Simulation summary

| Compound | Space group | System | Functional | Remark | Result |
|---|---|---|---|---|---|
| KHgTlTe | F-43m | As substituting for Te, 1 in 8 | r²SCAN | - | lattice constant a 8.119 Å; mean distance from the doped site to its 8 nearest neighbours 3.396 Å; change in volume per atom -2.015 % |
| Al$_{5}$Ga$_{2}$N$_{7}$ | C2/m | (100) slab, 9.1 Å slab | SCAN+rVV10 | doubtful: the cells may differ in a second way, such as a distortion that only some of them made, so their differences needn't come from the stated change | ionization potential 5.15 eV |
| NiWTi$_{2}$ | Cmmm | - | EAM (force field) | - | elastic constant C44 97.13 GPa; Poisson's ratio (Hill average) 0.324; longitudinal speed of sound in a polycrystal 5.259 km/s; transverse speed of sound in a polycrystal 2.683 km/s; elastic Debye temperature 358.3 K |
| Fe13SnGe2 | P4/mmm | - | SCAN+rVV10 | - | net magnetic moment 2.10 μB per atom |
| MgI2 | R-3m | sheet, 2 layers | HISS | - | electron affinity 2.43 eV |
| W$_{2}$TaHfSi$_{2}$ | Fmm2 | (110) slab, 8.7 Å slab | HSE | doubtful: it includes the strain energy of another functional's geometry | surface energy 2.50 J/m² |
| Al$_{3}$AuRh$_{2}$Zr$_{3}$ | P$\bar{6}$2m | - | r²SCAN | - | formation energy -0.84 eV per atom |
| La2Co3RuGe4 | P-4m2 | neutral Ge vacancy (next to 2 Co and 2 Ru), 30-atom cell | r2SCAN+rVV10 | - | density of states within about 0.4 eV of the Fermi level 0.651 states/eV per atom; spin polarisation near the Fermi level 4.42 %; largest spin moment on one atom 1.086 μB |
| Al$_{3}$PtMg$_{3}$Ge$_{2}$ | P$\bar{6}$2m | (10$\bar{1}$0) slab, 5.8 Å slab | r²SCAN | - | density of states within about 0.2 eV of the Fermi level 0.310 states/eV per atom |
| YPtSn | P-62m | (10-10) surface, 12.9 Å film | HSE | - | density of states within about 0.2 eV of the Fermi level 0.413 states/eV per atom |
| NiLi$_{2}$O$_{3}$ | C2/m | (010) slab, 12.6 Å slab | r²SCAN | doubtful | ionization potential 5.95 eV |
| platinous sulfide (PtS) | P4$_{2}$/m | substitutional Bi impurity at the Pt site (site 1 of 3), with 12.5% bismuth | r²SCAN | - | lattice constant a 6.574 Å; lattice constant c 6.731 Å; mean distance from the doped site to its 4 nearest neighbours 2.690 Å; change in volume per atom 5.537 % |
| Ni$_{3}$Mn | I4/mmm | (100) slab, 3.5 Å slab | vdW-DF2 | not the ground state; doubtful: it includes the strain energy of another functional's geometry | surface energy 1.80 J/m² |
| Y$_{2}$MgS$_{3}$ | P$\bar{3}$m1 | (11$\bar{2}$0) slab, 7.6 Å slab | LDA | - | work function 3.02 eV |
| In4AlP4As | I-4m2 | (100) surface, 6.2 Å film | HSE | - | electron affinity 4.57 eV |
| Hf2MnCo3 | R-3m | - | r²SCAN | doubtful | volume 14.1 Å³ per atom |